Calculated properties

SevenNet-l3i5 (machine-learned potential) gives rhombohedral Rb₃TeO₃F₃ (#146) an arithmetic mean of the Voigt and Reuss shear moduli of 11.66 GPa, a polycrystalline Young's modulus (Hill) of 30.96 GPa, an elastic constant C11 of 47.60 GPa, an elastic constant C12 of 26.80 GPa, an elastic constant C13 of 22.67 GPa and an elastic constant C33 of 34.97 GPa.